{"compound": "fluorinated monoclinic HfO2(-111) at a coverage of 18.3 F nm⁻²", "system": "recoil ejection of O from the surface, T = 0 K, cell area A = 1.31 nm², outward recoil ⊥ surface, O bound to 3 substrate Hf atoms, height −1.84 Å relative to the topmost atom", "method": "r2SCAN molecular dynamics", "remark": "not checked against measurements", "threshold recoil energy [eV]": 11.1, "ratio of the threshold recoil energy to the frozen-atom removal energy": 1.12}